Simulation summary

formula & space group & theory & result \\
\hline
SnCu₂Sc₂ & P4/mbm & r2SCAN & bare plasma frequency ω_pl 3.91 eV; Fermi-surface rms average of v_F 5.14 ×10⁵ m/s; figure of merit ρ_0λ 17.8 ×10⁻¹⁶ Ω m²; plasma frequency along the direction where it is lowest 2.38 eV; max. plasma freq. 5.88 eV; resistivity–mean free path product along the best axis 7.96 ×10⁻¹⁶ Ω m² \\
Al₆Au₂Pt & Immm & r2SCAN & bare plasma frequency ω_pl 7.50 eV; Fermi-surface rms average of v_F 10.9 ×10⁵ m/s; figure of merit ρ_0λ 9.93 ×10⁻¹⁶ Ω m²; plasma frequency along the direction where it is lowest 7.21 eV; max. plasma freq. 7.71 eV; resistivity–mean free path product along the best axis 9.33 ×10⁻¹⁶ Ω m² \\
Pd₅P & C2/m & r2SCAN & bare plasma frequency ω_pl 4.33 eV; Fermi-surface rms average of v_F 4.82 ×10⁵ m/s; figure of merit ρ_0λ 13.4 ×10⁻¹⁶ Ω m²; plasma frequency along the direction where it is lowest 4.17 eV; max. plasma freq. 4.62 eV; resistivity–mean free path product along the best axis 12.1 ×10⁻¹⁶ Ω m² \\
PtNiV & Imm2 & r2SCAN & bare plasma frequency ω_pl 5.01 eV; Fermi-surface rms average of v_F 3.98 ×10⁵ m/s; figure of merit ρ_0λ 8.27 ×10⁻¹⁶ Ω m²; plasma frequency along the direction where it is lowest 2.88 eV; max. plasma freq. 6.61 eV; resistivity–mean free path product along the best axis 4.86 ×10⁻¹⁶ Ω m² \\
PdCrP & P6̄2m & r2SCAN & bare plasma frequency ω_pl 2.40 eV; Fermi-surface rms average of v_F 4.08 ×10⁵ m/s; figure of merit ρ_0λ 40.8 ×10⁻¹⁶ Ω m²; plasma frequency along the direction where it is lowest 2.15 eV; max. plasma freq. 2.84 eV; resistivity–mean free path product along the best axis 30.1 ×10⁻¹⁶ Ω m² \\
Bi₈Rh₃Y₄ & P4̄m2 & r2SCAN+rVV10 & bare plasma frequency ω_pl 4.04 eV; Fermi-surface rms average of v_F 5.08 ×10⁵ m/s; figure of merit ρ_0λ 17.8 ×10⁻¹⁶ Ω m²; plasma frequency along the direction where it is lowest 1.51 eV; max. plasma freq. 4.83 eV; resistivity–mean free path product along the best axis 12.7 ×10⁻¹⁶ Ω m² \\
ZnCu₂Fe & P4mm & r2SCAN & bare plasma frequency ω_pl 6.69 eV; Fermi-surface rms average of v_F 7.53 ×10⁵ m/s; figure of merit ρ_0λ 9.38 ×10⁻¹⁶ Ω m²; plasma frequency along the direction where it is lowest 6.67 eV; max. plasma freq. 6.71 eV; resistivity–mean free path product along the best axis 8.88 ×10⁻¹⁶ Ω m² \\
ZnRbFr₂F₆ & Fm3̄m & r2SCAN & bare plasma frequency ω_pl 1.03 eV; Fermi-surface rms average of v_F 1.05 ×10⁵ m/s; figure of merit ρ_0λ 50.1 ×10⁻¹⁶ Ω m²; transport spin polarization P_t -100 % \\
Cu2NiS4 & Imma & r2SCAN & bare plasma frequency ω_pl 3.06 eV; Fermi-surface rms average of v_F 3.11 ×10⁵ m/s; figure of merit ρ_0λ 17.6 ×10⁻¹⁶ Ω m²; plasma frequency along the direction where it is lowest 2.56 eV; max. plasma freq. 3.30 eV; resistivity–mean free path product along the best axis 15.5 ×10⁻¹⁶ Ω m² \\
Al₁₀Co₂Y & Cmcm & r2SCAN & bare plasma frequency ω_pl 2.64 eV; Fermi-surface rms average of v_F 3.46 ×10⁵ m/s; figure of merit ρ_0λ 27.4 ×10⁻¹⁶ Ω m²; plasma frequency along the direction where it is lowest 2.32 eV; max. plasma freq. 2.84 eV; resistivity–mean free path product along the best axis 22.2 ×10⁻¹⁶ Ω m² \\
RuSb & Pnma & r2SCAN & bare plasma frequency ω_pl 3.76 eV; Fermi-surface rms average of v_F 3.26 ×10⁵ m/s; figure of merit ρ_0λ 12.5 ×10⁻¹⁶ Ω m²; plasma frequency along the direction where it is lowest 3.09 eV; max. plasma freq. 4.55 eV; resistivity–mean free path product along the best axis 9.16 ×10⁻¹⁶ Ω m² \\
CrGeSe4 & C2/m & r2SCAN+rVV10 & bare plasma frequency ω_pl 2.20 eV; Fermi-surface rms average of v_F 3.05 ×10⁵ m/s; figure of merit ρ_0λ 32.7 ×10⁻¹⁶ Ω m²; plasma frequency along the direction where it is lowest 1.02 eV; max. plasma freq. 3.29 eV; resistivity–mean free path product along the best axis 14.8 ×10⁻¹⁶ Ω m² \\
NpCe₂N₂Se₂ & C2/m & r2SCAN & bare plasma frequency ω_pl 0.51 eV; Fermi-surface rms average of v_F 1.63 ×10⁵ m/s; figure of merit ρ_0λ 441 ×10⁻¹⁶ Ω m²; plasma frequency along the direction where it is lowest 0.31 eV; max. plasma freq. 0.70 eV; resistivity–mean free path product along the best axis 318 ×10⁻¹⁶ Ω m² \\
Ga₄Zn₃RhLa₂ & P4̄m2 & r2SCAN & bare plasma frequency ω_pl 4.23 eV; Fermi-surface rms average of v_F 5.07 ×10⁵ m/s; figure of merit ρ_0λ 15.2 ×10⁻¹⁶ Ω m²; plasma frequency along the direction where it is lowest 3.75 eV; max. plasma freq. 4.45 eV; resistivity–mean free path product along the best axis 13.7 ×10⁻¹⁶ Ω m² \\
anti-CdCl2-type diyttrium carbide & - & r2SCAN+rVV10 & bare plasma frequency ω_pl 2.49 eV; Fermi-surface rms average of v_F 3.65 ×10⁵ m/s; figure of merit ρ_0λ 29.3 ×10⁻¹⁶ Ω m²; plasma frequency along the direction where it is lowest 1.70 eV; max. plasma freq. 2.80 eV; resistivity–mean free path product along the best axis 23.0 ×10⁻¹⁶ Ω m² \\
α-ThSi2-type calcium disilicide & - & r2SCAN & bare plasma frequency ω_pl 4.08 eV; Fermi-surface rms average of v_F 7.12 ×10⁵ m/s; figure of merit ρ_0λ 22.0 ×10⁻¹⁶ Ω m²; plasma frequency along the direction where it is lowest 3.17 eV; max. plasma freq. 4.46 eV; resistivity–mean free path product along the best axis 19.2 ×10⁻¹⁶ Ω m² \\